Task: estimate the HSE06 result for B 1s in Nb3B2 (niobium boride) (P4/mbm).
Answer: binding energy from the Fermi level 187.18 eV

Q: What does r²SCAN give for the W 4f core level of tetragonal WSi2 (I4/mmm) (reference: tungsten, in space group 229)?
A: The binding energy from the Fermi level is 31.37 eV, the binding energy shift is -0.03 eV, the initial state part of the shift is -0.34 eV and the screening part of the shift is 0.31 eV.

Task: estimate the r²SCAN result for the Si 2p core level of Ir3Si4 (Pnma) (reference: silicon, in space group 227).
Answer: binding energy from the Fermi level 99.92 eV, binding energy shift 1.13 eV, initial state part of the shift 1.28 eV and screening part of the shift -0.15 eV

Task: estimate the r²SCAN result for B 1s in Fe5Si2B (I4/mcm) (reference: ZrB2, in space group 191).
Answer: binding energy from the Fermi level 188.20 eV, binding energy shift 0.30 eV, initial state part of the shift 0.67 eV and screening part of the shift -0.37 eV

Task: estimate the r²SCAN result for P 2p in Ni2SnP (nickel tin phosphide) (Pnma) (reference: CoP, in space group 62).
Answer: binding energy from the Fermi level 128.90 eV, binding energy shift -0.60 eV, initial state part of the shift -0.56 eV and screening part of the shift -0.04 eV

Q: What does r²SCAN give for Si 2p in Hf5Si4 (hafnium silicide) (P4_12_12) (reference: silicon, in space group 227)?
A: The binding energy from the Fermi level is 98.26 eV, the binding energy shift is -0.53 eV, the initial state part of the shift is -0.26 eV and the screening part of the shift is -0.27 eV.

Q: What does r²SCAN give for Ga 2p in intermetallic Dy3Ga2 (I4/mcm) (reference: gallium, in space group 64)?
A: The binding energy from the Fermi level is 1115.39 eV, the binding energy shift is -1.01 eV, the initial state part of the shift is -0.91 eV and the screening part of the shift is -0.10 eV.

Task: estimate the r²SCAN result for Sc 2p in intermetallic Sc6Pd5Al (Cmmm) (reference: scandium, in space group 194).
Answer: binding energy from the Fermi level 398.94 eV, binding energy shift 0.64 eV, initial state part of the shift 0.46 eV and screening part of the shift 0.18 eV

Task: estimate the HSE06 result for Al 2p3/2 in intermetallic YTi2Al20 (Fd-3m).
Answer: binding energy from the Fermi level 72.80 eV

Q: What does r²SCAN give for Ga 2p in intermetallic ScMn2Ga5 (I4/mmm) (reference: gallium, in space group 64)?
A: The binding energy from the Fermi level is 1116.30 eV, the binding energy shift is -0.10 eV, the initial state part of the shift is -0.11 eV and the screening part of the shift is 0.02 eV.

Q: What does r²SCAN give for the Sr 3d core level of SrMgSn (Pnma) (reference: strontium, in space group 225)?
A: The binding energy from the Fermi level is 133.85 eV, the binding energy shift is -0.35 eV, the initial state part of the shift is -0.65 eV and the screening part of the shift is 0.31 eV.

Task: estimate the HSE06 result for Ni 2p3/2 in δ-Ni2Al3 (P-3m1).
Answer: binding energy from the Fermi level 850.99 eV

Q: What does HSE06 give for Cu 2p3/2 in YCuSi (yttrium copper silicide) (P6_3/mmc)?
A: The binding energy from the Fermi level is 931.01 eV.

Q: What does r²SCAN give for Pt 4f in B19 TiPt (Pmma) (reference: platinum, in space group 225)?
A: The binding energy from the Fermi level is 72.20 eV, the binding energy shift is 1.13 eV, the initial state part of the shift is 0.62 eV and the screening part of the shift is 0.51 eV.

Q: What does r²SCAN give for the Ir 4f core level of Sc2HfIr3 (P4/mmm) (reference: iridium, in space group 225)?
A: The binding energy from the Fermi level is 60.31 eV, the binding energy shift is -0.49 eV, the initial state part of the shift is -0.61 eV and the screening part of the shift is 0.12 eV.

Q: What does r²SCAN give for the Al 2p core level of Heusler Pd2MnAl (Fm-3m) (reference: aluminium, in space group 225)?
A: The binding energy from the Fermi level is 72.82 eV, the binding energy shift is 0.12 eV, the initial state part of the shift is -0.20 eV and the screening part of the shift is 0.31 eV.